First-principles data

- CdGeP$_{2}$ chalcopyrite, P-site Te (TeP), 1 in 16: hybrid DFT (HSE06) calculated maximum bandgap in the neighbourhood of the Fermi energy 1.335 eV, calculated HOMO-LUMO energy gap ΔE$_{HL}$ 0.000 eV [measured: undoped CdGeP2 (chalcopyrite, I-42d): band gap 1.8 eV (298 K)]
- Sr$_{2}$MgGa$_{3}$Al$_{4}$ (C222): BLYP near-Fermi-level density of states (DOS, window half-width ≈ 0.4 eV) 0.280 states/eV per atom
- HgZnSTe (Cm): DFT (r2SCAN) m$_{e}$* 0.06 m0
- MgZrRhAl (F$\bar{4}$3m), Al-site Cd (CdAl), 1 in 8: DFT (r2SCAN) substitution energy E$_{sub}$ 1.36 eV
- Fe2Si (P-62m), (10-10) surface, 22.2 Å film: DFT (PBEsol) near-Fermi-level density of states (DOS, window half-width ≈ 0.2 eV) 0.795 states/eV per atom, spin polarization near the Fermi level -48.69 %, maximum site-projected spin moment 2.393 Bohr magnetons
- Ti$_{2}$CuAl$_{3}$ (P3m1), neutral Al antisite on the Ti site (AlTi) (next to 3 Al, 3 Cu and 6 Ti), 24-atom cell, from the pure elements: DFT (PBEsol) E$_{form}$ -0.40 eV
- AlPSe$_{3}$ (C2/m), neutral Se antisite on the P site (SeP), 30-atom cell: DFT-LDA (remark: doubtful) total magnetization of the cell 0.000 Bohr magnetons, maximum site-projected spin moment 0.000 Bohr magnetons
- Hf3ZrCN2 (R3m): DFT-LDA (remark: doubtful: it includes the strain energy of another functional's geometry) ΔE$_{f}$ -1.65 eV per atom
- InAl$_{3}$AsSb$_{3}$ (Cm): DFT (r2SCAN) orientationally averaged effective hole mass (harmonic average) 0.177 m0
- SrScCuTe$_{3}$ (P2$_{1}$/m): DFT (r2SCAN) ΔE$_{f}$ -1.31 eV per atom
- CaPd$_{2}$Zn$_{2}$ (P4/mbm), Pd-site Ag (AgPd), 1 in 12: vdW-DF-cx near-Fermi-level density of states (DOS, window half-width ≈ 0.4 eV) 0.352 states/eV per atom
- SrY2O4 (Cmcm): DFT (PBEsol) (remark: doubtful) orientationally averaged effective hole mass (harmonic average) 1.395 m0